Computed values

We ran ωB97M-V/SMD//B3LYP-D4 with 12 explicit outer waters on aqueous Br⁻ association ([Ca(H2O)8]²⁺ + Br⁻ = [CaBr(H2O)6]⁺ + 2 H2O) (remark: this method missed its lab check; the method's mean absolute error on like measurements is 2.5 log units; a species may have a lower form) and found that its log₁₀ K_bind (25 °C) is -2.4 and its standard Gibbs energy of reaction (Δ_rG°) at 25 °C is 13.7 kJ mol⁻¹.